beta-K2SO4: calculated and measured properties

### Formation energy
| source | value | notes |
|---|---|---|
| expt. | -1434 kJ/mol, or -2.123 eV/atom | formation enthalpy, 298 K |
| expt. | -1437.8 kJ/mol, or -2.1288 eV/atom | formation enthalpy, arcanite, 298 K |
| r2SCAN0 | -2.072 eV/atom | calculated |
| r2SCAN meta-GGA | -2.047 eV/atom | calculated |
| HSE06 hybrid DFT | -1.943 eV/atom | calculated |
| revTPSS | -1.864 eV/atom | calculated |
| BLYP | -1.833 eV/atom | calculated |
| GGA-PBE | -1.866 eV/atom | calculated |
| rVV10 | -1.97 eV/atom | calculated |
| revPBE+D3 | -1.922 eV/atom | calculated |
| PBE0 | -1.952 eV/atom | calculated |
| r2SCANh | -2.057 eV/atom | calculated |
| SCAN | -2.086 eV/atom | calculated |
| GGA-PBEsol | -1.963 eV/atom | calculated |
| RPBE | -1.73 eV/atom | calculated |
| DFT-LDA | -2.195 eV/atom | calculated |

### Poisson's ratio
| source | value | notes |
|---|---|---|
| expt. | 0.27 | - |
| DFT-LDA | 0.287 | calculated |
| MS2 | 0.283 | calculated |
| r2SCANh | 0.272 | calculated |
| optB86b-vdW | 0.264 | calculated |
| GGA-PBE | 0.293 | calculated |
| PBE0 | 0.29 | calculated |
| HSE06 hybrid DFT | 0.291 | calculated |
| GGA-PBEsol | 0.285 | calculated |
| r2SCAN0 | 0.273 | calculated |
| vdW-DF-cx | 0.255 | calculated |
| optB88-vdW | 0.269 | calculated |
| r2SCAN meta-GGA | 0.27 | calculated |
| LAK | 0.271 | calculated |
| revPBE | 0.259 | calculated |